Simulation summary

r2SCAN run on Ba3YAl8 (R3m) finished: permittivity at 633 nm (ε1) = -5.6, permittivity at 633 nm (ε2) = 20
r2SCAN run on Ba2Pd4ZnGe3 (P-4m2) finished: permittivity at 633 nm (ε1) = -7.0, permittivity at 633 nm (ε2) = 13